First-principles data

[ωB97X-D3(BJ)] gaseous Sc(OEt)3, name: triethoxoscandium: zero-point vibrational energy = 5.734 eV
[r2SCAN+rVV10] free-standing (100) slab of tetragonal (P42/nmc) Hf₀.₅Zr₀.₅O₂ with 8 cation layers, hkl relative to a 3.6 Å × 3.6 Å × 5.2 Å cell, alternating Hf and Zr cation planes, each surface covered with 1 NH₃ per 37 Å² cell (remark: not checked against measurements; the bare film is only metastable; it may have no barrier to the lower form; sensitive to the arrangement of H; only metastable): ionization energy shift with respect to the bare film (referenced to the bulk band edge, average of both faces) = -0.89 eV